(100) silicon with a 2×1 dimer reconstruction and every dimer atom singly H-terminated, etch step (*Si)2(*SiH)Si(OH) + H2O(g) + NH3(g) → (*Si)(*SiH)Si(OH)2 + *SiH + NH3(g) (H2O breaking the Si-Si back bond, with NH3 as the proton's relay), 1.18 nm² surface cell by HSE06-D3(BJ)//r²SCAN+rVV10 with a ωB97M-V cluster correction (remark: not checked against measurements) → simultaneous adsorption energy of both reactant molecules (below zero when bound) -0.95 eV, ΔE_rxn with reactants and products at infinite separation -0.41 eV, reaction energy before product desorption (relative to isolated reactants) -0.93 eV, desorption energy E_des of the volatile product 0.51 eV
α-cristobalite SiO2(101) surface with 4.9 single silanols/nm², etch step (*O)3SiCl + HF(g) + H2O(g) → (*O)3SiF + HCl(g) + H2O(g) (HF replacing Cl, with H2O as the proton's relay), 1.63 nm² surface cell by RPBE//r²SCAN+rVV10 (remark: not checked against measurements) → simultaneous adsorption energy of both reactant molecules (below zero when bound) -0.74 eV, ΔE_rxn with reactants and products at infinite separation -0.50 eV, energy of the separated products relative to the separated reactants for the best site found -0.57 eV
hydrogen-terminated germanium (110) with one Ge-H bond per top-layer atom, etch step (*Ge)(*GeH)2GeF + HF(g) + HF(g) → (*Ge)(*GeH)GeF2 + *GeH2 + HF(g) (HF breaking the Ge-Ge chain bond, with a second HF as the proton's relay), 1.36 nm² surface cell by HSE06-D3(BJ)//r²SCAN+rVV10 (remark: not checked against measurements) → simultaneous adsorption energy of both reactant molecules (below zero when bound) -0.81 eV, ΔE_rxn with reactants and products at infinite separation 0.58 eV, reaction energy before product desorption (relative to isolated reactants) 0.21 eV, desorption energy E_des of the volatile product 0.37 eV
β-Si3N4(0001) with a mixed termination of 6.0 OH nm⁻² and 6.0 NH nm⁻², etch step (*N)2SiF2 + HF(g) + NH3(g) → (*N)SiF3 + *NH + NH3(g) (HF breaking the Si-N back bond, with NH3 as the proton's relay; once the site has reacted with 1 HF; the site also has a dative bond to *NH2), 1.50 nm² surface cell by r²SCAN+rVV10 (remark: not checked against measurements; a lower adsorbed state, with the proton already passed, may exist; a proton is already shared or passed in the adsorbed state; the surface is metastable, as it has a lower form) → simultaneous adsorption energy of both reactant molecules (below zero when bound) -1.82 eV